formula, case, method, highest occupied orbital energy (0.45 Å apart) [eV], highest occupied orbital energy (0.5 Å apart) [eV], highest occupied orbital energy (0.6 Å apart) [eV], highest occupied orbital energy (0.7 Å apart) [eV], highest occupied orbital energy (0.8 Å apart) [eV], highest occupied orbital energy (0.9 Å apart) [eV]
pair of neutral Os and Hg atoms in vacuum, lowest electronic state found, scalar-relativistic r²SCAN, -3.69, -4.80, -5.15, -5.75, -5.54, -5.21